First-principles data

Within r²SCAN+U, NiZrO3 (#62) is found to have a volume of 10.5 Å³ per atom.

Within r2SCAN meta-GGA, MgB8H6 (#12) is found to have a volume of 14.1 Å³ per atom.

Within r2SCAN meta-GGA, RbAgSnBi2 (P3m1) is found to have a volume of 37.7 Å³ per atom.

Within r2SCAN meta-GGA, Ti2NbAl (Fm-3m) is found to have a volume of 16.7 Å³ per atom.

Within r²SCAN+rVV10, BaMg2Te3 (Cmcm) is found to have a volume of 31.6 Å³ per atom.

Within r²SCAN+rVV10, Rh(CO2)(CO3) (#2) is found to have a volume of 13.1 Å³ per atom.

Bi2ZrO5 (#62) was studied in r²SCAN+rVV10, where its volume equals 14.4 Å³ per atom.

Within r2SCAN meta-GGA, Ca3SiSe5 (Pnma) is found to have a volume of 28.7 Å³ per atom.

Within r²SCAN+U, MnInO2(BO3) (#52) is found to have a volume of 10.1 Å³ per atom.

Within r2SCAN meta-GGA, Ge2N (#164) is found to have a volume of 16.0 Å³ per atom.

Within r2SCAN meta-GGA, SrTeF6 (P21/c) is found to have a volume of 15.2 Å³ per atom.

Within r2SCAN meta-GGA, Li2CdSnGe (#74) is found to have a volume of 20.5 Å³ per atom.

Within r²SCAN+U, Mn2IrO6 (#150) is found to have a volume of 10.1 Å³ per atom.

Within r2SCAN meta-GGA, Rb2K2ZrPo4 (#59) is found to have a volume of 47.7 Å³ per atom.

CaCuO2 (#65) was studied in HSE06 hybrid DFT, where its volume equals 11.8 Å³ per atom.

Within r²SCAN+rVV10, Cu3ScO3 (#52) is found to have a volume of 11.8 Å³ per atom.

Within r2SCAN meta-GGA, Mg2Ga2O5 (#11) is found to have a volume of 10.0 Å³ per atom.

LaYHfSe5 (#36) was studied in r²SCAN+rVV10, where its volume equals 26.8 Å³ per atom.

Within r2SCAN meta-GGA, Y3ScO6 (#148) is found to have a volume of 14.1 Å³ per atom.

Within r2SCAN meta-GGA, HoTi2Al (#166) is found to have a volume of 20.5 Å³ per atom.

Within r²SCAN+rVV10, GeTaWS7 (P-1) is found to have a volume of 21.6 Å³ per atom.

AlTiNS2 (#156) was studied in r²SCAN+rVV10, where its volume equals 16.4 Å³ per atom.

Within r²SCAN+U, Na3SrCrW2ReO12 (#1) is found to have a volume of 11.5 Å³ per atom.

ScNiZn3Bi4 (#1) was studied in r²SCAN+rVV10, where its volume equals 23.6 Å³ per atom.